Calculated properties

Task: estimate the binary-encounter-Bethe (BEB) theory on Hartree-Fock orbitals with an ωB97M-V threshold result for gaseous MnBr3 (name: manganese tribromide) (remark: not checked against measurements; its ionization threshold is unsure; Hartree-Fock's electronic state may differ from DFT's).
Answer: peak electron-impact total ionization cross section (TICS) 14.1 Å² and electron ionization (EI) cross-section peak energy 66 eV

Task: estimate the binary-encounter-Bethe (BEB) theory on Hartree-Fock orbitals with an ωB97M-V threshold result for gaseous TaCl2(OMe) (name: dichloro(methoxo)tantalum) (remark: not checked against measurements; Hartree-Fock's electronic state may differ from DFT's; spin-contaminated).
Answer: peak electron-impact total ionization cross section (TICS) 15.2 Å² and electron ionization (EI) cross-section peak energy 72 eV

Task: estimate the binary-encounter-Bethe (BEB) theory on Hartree-Fock orbitals with an ωB97M-V threshold result for gaseous SiF3(StBu) (name: (tert-butanethiolato)trifluorosilane) (remark: not checked against measurements).
Answer: peak electron-impact total ionization cross section (TICS) 17.7 Å² and electron ionization (EI) cross-section peak energy 84 eV

Task: estimate the binary-encounter-Bethe (BEB) theory on Hartree-Fock orbitals with an ωB97M-V threshold result for gaseous TiCp (name: (cyclopentadienyl)titanium) (remark: not checked against measurements; Hartree-Fock's electronic state may differ from DFT's; a ground state's spin is unsure).
Answer: peak electron-impact total ionization cross section (TICS) 15.2 Å² and electron ionization (EI) cross-section peak energy 66 eV

Q: What does binary-encounter-Bethe (BEB) theory on Hartree-Fock orbitals with an ωB97M-V threshold give for gaseous InCl2(SMe) (name: dichloro(methanethiolato)indium) (remark: not checked against measurements)?
A: The peak electron-impact total ionization cross section (TICS) is 15.8 Å² and the electron ionization (EI) cross-section peak energy is 72 eV.

Q: What does binary-encounter-Bethe (BEB) theory on Hartree-Fock orbitals with an ωB97M-V threshold give for gaseous SiCl2(OH) (name: dichloro(hydroxo)silicon) (remark: not checked against measurements)?
A: The peak electron-impact total ionization cross section (TICS) is 10.3 Å² and the electron ionization (EI) cross-section peak energy is 74 eV.

Task: estimate the binary-encounter-Bethe (BEB) theory on Hartree-Fock orbitals with an ωB97M-V threshold result for gaseous InF2I (name: difluoroiodoindium) (remark: not checked against measurements).
Answer: peak electron-impact total ionization cross section (TICS) 9.58 Å² and electron ionization (EI) cross-section peak energy 83 eV

Q: What does binary-encounter-Bethe (BEB) theory on Hartree-Fock orbitals with an ωB97M-V threshold give for gaseous Hf(NMe2)2(OMe) (name: bis(dimethylamido)(methoxo)hafnium) (remark: not checked against measurements; Hartree-Fock's electronic state may differ from DFT's)?
A: The peak electron-impact total ionization cross section (TICS) is 24.6 Å² and the electron ionization (EI) cross-section peak energy is 75 eV.